First-principles data

Crystal; Space group; Functional; Result
YbBr2; Pnnm; r²SCAN+rVV10; "elastic constant (C11) 37.1 GPa; elastic constant (C12) 26.4 GPa; elastic constant (C13) 15.6 GPa; elastic constant (C22) 42.9 GPa; elastic constant (C23) 19.2 GPa; elastic constant (C33) 43.3 GPa"
CuMn4N2Zn; Amm2, no. 38; r²SCAN; "elastic constant (C11) 231 GPa; elastic constant (C12) 54.3 GPa; elastic constant (C13) 50.3 GPa; elastic constant (C22) 226 GPa; elastic constant (C23) 57.1 GPa; elastic constant (C33) 226 GPa"
AlCs3Ge2O7; C2/c, no. 15; r²SCAN; "elastic constant (C44) 9.6 GPa; elastic constant (C55) 23.1 GPa; elastic constant (C66) 7.2 GPa; elastic constant (C15) 2.3 GPa; elastic constant (C25) 4.8 GPa; elastic constant (C35) -3.6 GPa"
SrRhAg; Imma; r²SCAN; "elastic constant (C44) 41.7 GPa; elastic constant (C55) 41.0 GPa; elastic constant (C66) 26.6 GPa"